First-principles data

At the r²SCAN level, ScCu5 in P6/mmm shows a density of states within about 0.2 eV of the Fermi level of 0.553 states/eV per atom, a Drude plasma energy (mean over directions) of 5.785 eV, a Drude plasma energy (in the basal plane) of 4.684 eV, a Drude plasma energy (along c) of 7.518 eV, a resistivity times mean free path, ρλ (mean over directions) of 9.368 10⁻¹⁶ Ω m² and a resistivity times mean free path, ρλ (in the basal plane) of 12.91 10⁻¹⁶ Ω m².